* clean (111) surface of rhodium, C atom (bonded to 2 H and O, and to Rh of the surface) of intact adsorbed HCHO, coverage 1.01 × 10¹⁴ cm⁻²: PBEsol ΔSCF on r²SCAN+rVV10 geometries core-level C 1s binding energy (from the Fermi level, calibrated to one measured line) 284.45 eV
* Ru(0001) with one fcc-bound H atom per top-layer Ru atom, C atom (in C11H24N3Zr, which has no bond to the surface; bonded to 3 H and N; C-N 1.45 Å; one of 5 alike) of reacted ZrCp(NMe2)3 (turned into C11H24N3Zr (with H from the slab, with no bond to the surface)), coverage 0.99 × 10¹⁴ cm⁻²: PBEsol ΔSCF on r²SCAN+rVV10 geometries (remark: its lab check passed, but had no case like this; other products may be lower; the hole is probably overscreened in this small cell; a charge-transfer final state, so the main line may lie higher) core-level C 1s binding energy (from the Fermi level, calibrated to one measured line) 286.50 eV
* clean (110) surface of molybdenum, C atom (in C6H5CoO; bonded to O and Co, and to 3 Mo of the surface) of the adsorbed product of the step CoCp(CO)2 → Co(C5H5)(CO)* + CO*, coverage 0.89 × 10¹⁴ cm⁻²: RPBE ΔSCF on r²SCAN+rVV10 geometries (remark: its lab check passed, but had no case like this; the product may have lower forms) core-level C 1s binding energy (from the Fermi level, calibrated to one measured line) 284.48 eV
* H/Si0.5Ge0.5(100)-(2×1) with two H per dimer, one on each atom, C atom (in C6H18N3Sn; bonded to 3 H and N; one of 6 alike) of reacted Sn(NMe2)4 (split into C6H18N3Sn (on Ge) and C2H6N (on Si)), coverage 0.82 × 10¹⁴ cm⁻²: PBEsol ΔSCF on r²SCAN+rVV10 geometries (remark: its lab check passed, but had no case like this; one random arrangement of the alloy; other products may be lower) core-level C 1s binding energy (from the vacuum level of the adsorbate-free surface, calibrated to one measured line) 289.79 eV